First-principles data

## ordered BiSbS₁.₅Te₁.₅ (P2/m)
vdW-DF-cx results
remark: doubtful: the gap is so narrow that the bands may be crossed or inverted
calculated smallest direct gap: 0.085 eV

## Ba₂Rh (P-3m1), neutral Rhᵢ defect, 36-atom cell
LDA results
remark: doubtful: the cells may differ in a second way, such as a distortion that only some of them made, so their differences needn't come from the stated change
density of states within about 0.4 eV of the Fermi level: 0.632 states/eV per atom

## La₆RuSn₂ (P-62m)
PBEsol results
density of states within about 0.2 eV of the Fermi level: 1.257 states/eV per atom

## (100) Ca₂CdAsSb surface (Cmc2₁), 4.4 Å film
HSEsol results
remark: doubtful: it includes the strain energy of another functional's geometry
surface energy: 0.73 J/m²

## Sc₈Fe₃RuPd₄ (I4/mmm)
TM results
remark: doubtful: it includes the strain energy of another functional's geometry
formation energy: -0.53 eV per atom

## Ba₆Ga₂O (P2₁/c), Cs_Ba defect (site 1 of 3), 1 in 24
optB88-vdW results
remark: doubtful: it includes the strain energy of another functional's geometry
substitution energy: 0.85 eV

## Y₆NiSb₂ (P-62m), neutral V_Y defect (11-fold site), 27-atom cell
r²SCAN results
density of states within about 0.4 eV of the Fermi level: 0.674 states/eV per atom
spin polarisation near the Fermi level: 25.42 %
largest spin moment on one atom: 0.509 μB

## PoSbBr (P3m1), two-dimensional crystal, 4 layers
HSE06+D3(BJ) results
calculated band gap: 0.00 eV

## (110) AuCu surface (Pm-3m), 8.6 Å film
rev-vdW-DF2 results
work function: 5.29 eV

## chalcopyrite silver gallium diselenide (I-42d), Mo_Ga defect, 1 in 10
PBEsol results
substitution energy: 2.43 eV

## RbKSb2S4 (C2), neutral S interstitial, 32-atom cell, from the pure elements
HSE06 results
remark: doubtful: it includes the strain energy of another functional's geometry
formation energy: 0.84 eV

## Cs₄RhO₄ (C2/m)
HSE06 results
lattice constant a: 10.51 Å
lattice constant b: 6.715 Å
lattice constant c: 6.821 Å